Simulation summary

MgAg3ZnGa (#11) by PET-OMat-S (machine-learned potential) => mean atomic volume 17.7 Å³ per atom
Cs2PtTe2 (#12) by BLYP => mean atomic volume 42.6 Å³ per atom
Y8C3N (R-3m) by DFT (r2SCAN) => mean atomic volume 22.5 Å³ per atom
Ag2S3 (#43) by DFT (PBEsol) => mean atomic volume 22.2 Å³ per atom
Mg2SnO4 (#55) by DFT (PBEsol) => mean atomic volume 11.2 Å³ per atom
Y4IrSe3 (#65) by DFT (r2SCAN) => mean atomic volume 24.5 Å³ per atom
Bi4STe5 (#8) by r2SCAN+D3(BJ) => mean atomic volume 33.6 Å³ per atom
La3Al5SnO14 (#150) by hybrid DFT (HSE06) => mean atomic volume 12.7 Å³ per atom